Calculated properties

Compound; Space group; System; Theory; Remark; Result
beta-Si₃N₄; -; N vacancy neighboring a substitutional Ti impurity at the Si site, -1 charge state, on the 3-fold coordinated N site (N–Si = 1.73 Å); r2SCAN; "such values missed their lab check; the frozen core may make Si's shifts 10 to 20% too large"; "initial-state Si 2p binding-energy shift from the perfect crystal (mean over 2 atoms 2.1 Å from the defect's centre) -1.23 eV; initial-state Si 2p binding-energy shift from the perfect crystal (mean over 2 atoms 3.1 Å from the defect's centre) -0.68 eV; initial-state Si 2p binding-energy shift from the perfect crystal (mean over 2 atoms 3.5 Å from the defect's centre) -0.76 eV"
diamond cubic Si; Fd-3m; Pt on Si's site next to interstitial F, charge -1; r2SCAN; "such values missed their lab check; one k-point can split like atoms by about 0.3 eV; the frozen core may make Si's shifts 10 to 20% too large"; "initial-state Si 2p binding-energy shift from the perfect crystal (one atom 4.9 Å from the defect's centre, the higher in value of 2 sorts there) -0.32 eV; initial-state Si 2p binding-energy shift from the perfect crystal (one atom 6.0 Å from the defect's centre) -0.43 eV"
alpha-quartz SiO₂; P3₂21; F interstitial defect, q = +1; r2SCAN; "such values missed their lab check; metastable, as the same atoms form a lower defect; a lower, rearranged state exists; the frozen core may make Si's shifts 10 to 20% too large"; "initial-state Si 2p binding-energy shift from the perfect crystal (mean over 2 atoms 2.6 Å from the defect's centre) 1.89 eV; initial-state Si 2p binding-energy shift from the perfect crystal (one atom 2.7 Å from the defect's centre) 0.77 eV; initial-state Si 2p binding-energy shift from the perfect crystal (one atom 3.0 Å from the defect's centre) 0.72 eV; initial-state Si 2p binding-energy shift from the perfect crystal (one atom 3.4 Å from the defect's centre) 0.90 eV"
4H-SiC; -; C vacancy neighboring a substitutional N impurity at the C site, 4H polytype, charge state +1, at the C site with 4 Si neighbors at 1.89 Å and the C site with 4 Si neighbors at 1.88–1.90 Å; r2SCAN; "such values missed their lab check; the frozen core may make Si's shifts 10 to 20% too large"; "initial-state Si 2p binding-energy shift from the perfect crystal (one atom 1.0 Å from the defect's centre) 1.01 eV; initial-state Si 2p binding-energy shift from the perfect crystal (one atom 2.3 Å from the defect's centre) 0.77 eV; initial-state Si 2p binding-energy shift from the perfect crystal (one atom 2.4 Å from the defect's centre) 1.05 eV; initial-state Si 2p binding-energy shift from the perfect crystal (one atom 2.5 Å from the defect's centre) 0.97 eV; initial-state Si 2p binding-energy shift from the perfect crystal (one atom 2.6 Å from the defect's centre) 0.59 eV; initial-state Si 2p binding-energy shift from the perfect crystal (one atom 3.3 Å from the defect's centre, the lower in value of 2 sorts there) 0.43 eV"
zinc-blende SiGe; -; O interstitial defect neighboring a H interstitial defect, ordered alloy, q = -1; r2SCAN; "such values missed their lab check; one k-point can split like atoms by about 0.3 eV; the frozen core may make Si's shifts 10 to 20% too large"; "initial-state Si 2p binding-energy shift from the perfect crystal (one atom 1.1 Å from the defect's centre) -0.54 eV; initial-state Si 2p binding-energy shift from the perfect crystal (one atom 2.8 Å from the defect's centre) -0.23 eV; initial-state Si 2p binding-energy shift from the perfect crystal (mean over 2 atoms 3.5 Å from the defect's centre) -0.36 eV; initial-state Si 2p binding-energy shift from the perfect crystal (mean over 2 atoms 3.7 Å from the defect's centre) -0.29 eV; initial-state Si 2p binding-energy shift from the perfect crystal (one atom 4.4 Å from the defect's centre) -0.30 eV; initial-state Si 2p binding-energy shift from the perfect crystal (one atom 5.2 Å from the defect's centre) -0.48 eV"
sinoite (Si₂N₂O); -; Si vacancy neighboring an O-on-N antisite defect, q = +1; r2SCAN; "such values missed their lab check; the frozen core may make Si's shifts 10 to 20% too large"; initial-state Si 2p binding-energy shift from the perfect crystal (one atom 3.4 Å from the defect's centre) 1.25 eV